- CdInGaGeN4 (I-4): MS0 average volume per atom 13 Å^3/atom